Calculated properties

We ran B2GP-PLYP-D3(BJ)//ωB97X-D3(BJ) on gaseous CF3SH (name: trifluoromethanethiol) and found that its vertical ionization energy is 10.90 eV and its adiabatic ionization energy is 10.59 eV.
When gaseous Pt(CO)2(NCMe) (name: (acetonitrile)dicarbonylplatinum) is calculated with ωB97M-V//ωB97X-D3(BJ) (remark: not checked against measurements), the vertical ionization energy is 8.04 eV, the adiabatic ionization energy is 7.10 eV, the adiabatic electron affinity (the anion is in loosely held pieces) is 0.94 eV and the anion vertical detachment energy (the anion is in loosely held pieces) is 1.39 eV.
We ran PBE0-D3(BJ)//ωB97X-D3(BJ) on gaseous AlMe(nPr) (name: methyl(propyl)aluminium) (remark: not checked against measurements) and found that its vertical ionization energy is 6.83 eV, its vertical electron affinity is 0.45 eV, its adiabatic electron affinity is 0.86 eV and its anion vertical detachment energy is 1.07 eV.
When gaseous SiCl2(NHtBu) (name: (tert-butylamido)dichlorosilicon) is calculated with B2GP-PLYP-D3(BJ)//ωB97X-D3(BJ) (remark: not checked against measurements), the vertical ionization energy is 7.91 eV, the adiabatic ionization energy is 6.58 eV, the vertical electron affinity is 1.09 eV, the adiabatic electron affinity is 2.15 eV and the anion vertical detachment energy is 3.12 eV.